DFT results

Q: What does PBEsol give for TiRh (P4/mmm) (-1.5% uniaxial strain along [001])?
A: The ⟨v_F⟩ is 3.448 10⁵ m/s, the elastic strain energy is 1.421 meV per atom and the tension-positive uniaxial stress is -1.737 GPa.

Q: What does PBEsol give for the Ti-Sn compound Ti₃Sn (Pm-3m) (remark: doubtful)?
A: The ⟨v_F⟩ is 1.917 10⁵ m/s.

Q: What does HSE06 give for AuAg (P21/m) (on the lattice of AuIn) (remark: doubtful)?
A: The ⟨v_F⟩ is 11.27 10⁵ m/s.

Q: What does PBEsol give for TaRh (P4/nmm) (remark: doubtful)?
A: The ⟨v_F⟩ is 3.917 10⁵ m/s.

Q: What does BLYP give for Mo2NiCo (P4/mmm) (on the lattice of Mo2RhCo) (remark: doubtful)?
A: The ⟨v_F⟩ is 2.987 10⁵ m/s.

Q: What does vdW-DF-cx give for the Rh-Pd compound RhPd₃ (Pmmm)?
A: The ⟨v_F⟩ is 2.336 10⁵ m/s and the spin polarization P close to the Fermi level is 1.10 %.

Task: estimate the HSE06 result for γ-CuTi-type AgTi (remark: doubtful).
Answer: ⟨v_F⟩ 5.516 10⁵ m/s

Q: What does AM05 give for ordered Al₀.₇₅Ga₀.₂₅ (Pm-3m)?
A: The ⟨v_F⟩ is 12.82 10⁵ m/s.

Q: What does rev-vdW-DF2 give for the In-Bi compound InBi₂ (P6/mmm) (ε = +1.6% along [1-100], all other strain components zero) (remark: doubtful)?
A: The ⟨v_F⟩ is 10.13 10⁵ m/s.

Task: estimate the optPBE-vdW result for the Y-Ag-Cu-Sn compound YAgCuSn (F-43m) (using the YAgCuPb cell parameters) (remark: doubtful).
Answer: ⟨v_F⟩ 8.262 10⁵ m/s

Q: What does TASK give for Zr₂SnB (zirconium tin boride) (R-3m) (remark: doubtful)?
A: The ⟨v_F⟩ is 6.602 10⁵ m/s.

Q: What does MVS give for the La-Co-Ag compound La₂CoAg (R-3m) (remark: doubtful)?
A: The ⟨v_F⟩ is 3.586 10⁵ m/s.

Task: estimate the PBEsol result for TiPdSi₂ (titanium palladium silicide) (P4/mmm) (ε_biax = +2% in the (001) plane) (remark: doubtful).
Answer: ⟨v_F⟩ 4.229 10⁵ m/s

Q: What does SCAN+rVV10 give for Ni2CuGa (P4/mmm) (on the lattice of Ni2CuSn) (remark: doubtful)?
A: The ⟨v_F⟩ is 3.117 10⁵ m/s.

Task: estimate the vdW-DF3-opt2 result for L10 AuCu (ε = +1.6% along [110], all other strain components zero) (remark: doubtful).
Answer: ⟨v_F⟩ 9.600 10⁵ m/s

Q: What does PBEsol give for L12 Ni3Pt (Pm-3m) (remark: doubtful)?
A: The ⟨v_F⟩ is 2.359 10⁵ m/s.

Q: What does HSE06 give for B2 IrAl (Pm-3m) (+1.5% uniaxial strain along [001]) (remark: doubtful)?
A: The ⟨v_F⟩ is 9.079 10⁵ m/s.

Task: estimate the HSE06 result for the Sr-Tl compound Sr₃Tl (P4/mmm).
Answer: ⟨v_F⟩ 4.474 10⁵ m/s

Q: What does PBEsol give for MgBi (P63/mmc) (on the lattice of LiBi)?
A: The ⟨v_F⟩ is 8.627 10⁵ m/s.

Q: What does PBEsol give for L12 Fe₃Pt (Pm-3m) (uniaxial strain ε = +1.5% along [110])?
A: The ⟨v_F⟩ is 3.182 10⁵ m/s, the spin polarization P close to the Fermi level is -49.02 %, the largest on-site spin moment is 2.705 μB, the elastic strain energy is 1.094 meV per atom and the tension-positive uniaxial stress is 1.755 GPa.
In experiments on unstrained Fe3Pt (Cu3Au type, Pm-3m), the ordered moment is 2.7 μB (for Fe, 4.2 K, atomically ordered).

Q: What does PBEsol give for NbAg2 (Immm) (remark: doubtful)?
A: The ⟨v_F⟩ is 3.458 10⁵ m/s.

Task: estimate the PBEsol+SOC result for the Ni-Ag compound NiAg₃ (I4/mmm).
Answer: ⟨v_F⟩ 5.101 10⁵ m/s

Task: estimate the rSCAN result for the Fe-Pt-Ni compound FePtNi₂ (P4/mmm) (remark: doubtful).
Answer: ⟨v_F⟩ 3.849 10⁵ m/s

Q: What does PBEsol give for CsCl-type IrTi (at 8 GPa) (remark: doubtful)?
A: The ⟨v_F⟩ is 3.024 10⁵ m/s.

Q: What does PBEsol give for the Fe-Ir compound Fe₃Ir (P4/mmm) (under biaxial strain of +3.6% in the (001) plane, other dimensions fixed) (remark: doubtful)?
A: The ⟨v_F⟩ is 3.347 10⁵ m/s.

Task: estimate the r2SCAN result for the Sc-Nb-Mn compound ScNbMn₂ (P4/mmm) (remark: doubtful).
Answer: ⟨v_F⟩ 3.059 10⁵ m/s

Task: estimate the HSE12s result for the Au-In-Sn compound Au₂InSn (P4/mmm) (remark: doubtful).
Answer: ⟨v_F⟩ 11.26 10⁵ m/s

Task: estimate the TPSS result for omega-Ti.
Answer: ⟨v_F⟩ 2.201 10⁵ m/s

Q: What does TPSS give for L12 Pd₃V (uniaxial strain ε = +1.5% along [001]) (remark: doubtful)?
A: The ⟨v_F⟩ is 2.215 10⁵ m/s.

Q: What does PBEsol give for CoNi3 (P-6m2) (+1.5% biaxial strain in the (0001) plane, other dimensions held)?
A: The ⟨v_F⟩ is 2.354 10⁵ m/s, the spin polarization P close to the Fermi level is -77.42 %, the largest on-site spin moment is 1.700 μB, the elastic strain energy is 7.605 meV per atom and the direction-averaged in-plane stress σ_ip (positive for tension) is 7.530 GPa.
In the lab, unstrained CoNi3 (Fm-3m) shows an ordered moment of 1.9 μB (for Co, neutron diffraction).

Task: estimate the r2SCAN result for Au₂CuAs (gold copper arsenide) (P4/mmm) (remark: doubtful).
Answer: ⟨v_F⟩ 8.598 10⁵ m/s

Q: What does LDA give for the Mo-Pt compound MoPt₃ (Pm-3m) (ε_biax = +1.5% in the (001) plane) (remark: doubtful)?
A: The ⟨v_F⟩ is 2.718 10⁵ m/s.